{"formula": "Pt (111), bare", "case": "reaction MoCl5 → MoCl4* + Cl* at a full inhibitor layer of (dimethylamino)trimethylsilane (bound by SiMe3(NMe2) → SiC5H14N* + ½ H2; 1.8 per nm²), less one molecule per cell,, 1.67 nm² cell", "xc": "rev-vdW-DF2//r2SCAN+rVV10", "remark": "not checked against measurements; an unconfirmed saddle; its electronic state is in doubt", "activation barrier relative to the adsorbed state [eV]": 0.19}
{"formula": "free-standing (110) slab of tetragonal (P42/nmc) Hf0.5Zr0.5O2 with 5 cation layers", "case": "indexed on a 3.6 × 3.6 × 5.2 Å cell, Hf and Zr in alternate planes, bare", "xc": "LDA on r2SCAN+rVV10 geometries", "remark": "not checked against measurements; the film left that phase as it relaxed, and what it became depends on the search", "surface excess energy per unit area relative to the parent crystal, averaged over both sides [J/m2]": 1.615, "E − E(bulk monoclinic P21/c) [meV per cation]": 613.4, "absolute value of the vacuum-level discontinuity across the film [eV]": 0.08}
{"formula": "TiSi2", "sg": "Fddd", "case": "off-center O on Si's site, with a the shortest axis and c the longest", "xc": "RPBE", "remark": "not checked against measurements", "relative formation energy of O (most stable site = 0) under extreme Ti-rich conditions, at which a native defect forms at no energy cost [eV]": 0.00, "relative formation energy of O (most stable site = 0) under extreme Si-rich conditions, at which a native defect forms at no energy cost [eV]": 2.36, "defect formation energy relative to the lowest-energy O site, with chemical potentials halfway between their extremes [eV]": 0.49}
{"formula": "C2H6 on the unpassivated (111) face of bixbyite-phase In2O3", "case": "coverage 0.56 per nm², intact", "xc": "r2SCAN+rVV10", "electronic adsorption energy ΔE_ads, exothermic negative [eV]": -0.44}
{"formula": "wurtzite ZnO", "case": "point defect Cd_{Zn}, neutral, 1e20 defects/cm³, averaged over directions", "xc": "HSE06 (partly with r2SCAN force constants) + T-matrix and Boltzmann transport", "remark": "the same calculation in r2SCAN missed its lab check", "relative decrease in lattice thermal conductivity κL at 300 K [%]": 29, "thermal resistivity increment ΔW (300 K) [m K/kW]": 7.4}
{"formula": "[Fe(NH3)(H2O)5]³⁺(aq) ⇌ [Fe(NH3)(OH)(H2O)4]²⁺(aq) + H⁺(aq)", "xc": "ωB97M-V/SMD//B3LYP-D4 with 12 explicit outer waters", "remark": "this method missed its lab check; the method's mean absolute error on like measurements is 1.6 log units", "acidity constant pK_a at 25 °C": 1.2, "standard Gibbs free energy of reaction at 25 °C [kJ mol⁻¹]": 6.7}
{"formula": "SiOCN glass (H atomic fraction 11%, model stoichiometry Si40O40N18C10H14)", "case": "one NO molecule, at one cell's bottleneck, centred 1.88 Å from the nearest atom of the undisturbed glass, closest contact N to H 2.02 Å", "xc": "rev-vdW-DF2 on r2SCAN+rVV10 geometries", "remark": "not checked against measurements; the glass is a bond-switching model; the search can miss sites where the gas takes an electron or reacts; the gas only turns or shifts at the saddle", "gas permeation barrier, taken as the maximum insertion energy along the easiest path through the glass with respect to the free gas [eV]": 0.09, "migration barrier from the lowest-energy site to the highest saddle point on the most favorable path through the glass [eV]": 0.42}
{"formula": "polar Pca2₁ phase of Hf0.5Zr0.5O2 with 3.12 cat.% Sr and compensating vacancies on 1.56% of O sites", "case": "(111) film at -3% biaxial strain, one quasi-random Zr16Hf15SrO63 cell, single domain, axis 1 the long one and 3 along the polarization as counted from fluorite", "xc": "DFT-LDA", "remark": "not checked against measurements", "substrate-clamped piezoelectric constant d33,f in the out-of-plane direction [pm/V]": -5.37}